{"compound": "trigonal Zn2Pb3MgTe6", "space_group": "P3m1", "method": "GGA-PBEsol", "calculated direct band gap [eV]": 0.840}